Computed values

compound & symmetry & system & theory & remark & surface formation energy [J m⁻²] \\
\hline
IST(100) slab & Immm & 6.5 Å thick film & DFT-HSE06 & doubtful: it includes the strain energy of another functional's geometry & 0.42 \\
HfMoN$_4$Ti$_2$(11$\bar{2}$0) slab & P$\bar{3}$m1 & 4.4 Å thick film & DFT-r2SCAN & - & 2.64 \\
CsYHgSe3 & Cmcm & (110) surface, 12.2 Å film & DFT-r2SCAN & - & 0.34 \\
GeNiPt$_5$Si$_2$(010) slab & Amm2 & 5.8 Å thick film & BEEF-vdW & doubtful: it includes the strain energy of another functional's geometry & 1.56 \\
YNi2Sb2 & P4/nmm & (100) surface, 4.4 Å film & DFT-PBEsol & - & 0.78 \\
ordered PtGe$_{0.5}$Si$_{0.5}$(100) slab & Pmc2$_1$ & 9.1 Å thick film & MACE-MPA-0 (machine-learned potential) & - & 1.22 \\
Mn$_3$O$_6$Re(010) slab & P2$_1$/c & 10.5 Å thick film & DFT-r2SCAN & not the ground state; doubtful & 0.69 \\
PoGa2Se4 & I4/m & (100) surface, 7.5 Å film & PET-MAD-S 1.6 (machine-learned potential) & - & 0.26 \\